DFT results

Task: estimate the r²SCAN result for Sr13Ni2Zn4 (Immm).
Answer: density 3.30 g/cm³ and cohesive energy 2.06 eV/atom

Q: What does r²SCAN give for Cu2BeSiSe4 (Pc)?
A: The net magnetic moment is 0.00 μB/atom.

Experimentally, Li2SiF6 (P321) has a formation enthalpy of -2880 kJ/mol (298.15 K).
Q: What does r²SCAN give for Li2SiF6 (P321, No. 150)?
A: The formation energy is -3.38 eV/atom.

Task: estimate the r²SCAN result for CaAg2 (Imma).
Answer: bulk modulus 56 GPa

Task: estimate the r2SCAN+rVV10 result for LaKTe4 (P4/nbm, No. 125).
Answer: formation energy -1.19 eV/atom

Q: What does r2SCAN+U give for NaMo2F7 (Fm-3m)?
A: The calculated band gap is 2.07 eV.

Task: estimate the diffusion Monte Carlo on cohesion (with LDA's fixed nodes) result for CsSiTe3 (Cc, No. 9).
Answer: cohesive energy by diffusion Monte Carlo 3.15 eV per atom

Task: estimate the r2SCAN+rVV10 result for Zr2TlN2 (I4/mmm, No. 139).
Answer: calculated band gap 0.00 eV

Q: What does r²SCAN give for Ir3ScSi2 (Imma, No. 74) (spin-restricted)?
A: The volume is 15.5 Å³/atom.

Task: estimate the r2SCAN+rVV10 result for Lu2BaO4 (Fd-3m, No. 227).
Answer: shear modulus 33.1 GPa and Young's modulus 91.1 GPa

Q: What does GGA-PBE give for FeLiSiO4 (Pc, No. 7)?
A: The density is 2.92 g/cm³, the energy above competing phases is 68 meV/atom and the cohesive energy is 5.45 eV/atom.

Task: estimate the r²SCAN result for Li2MnTeSe (I212121).
Answer: largest atomic moment 4.25 μB, magnetisation 0.00 T and lead of parallel spins over the best other order -80.8 meV per magnetic atom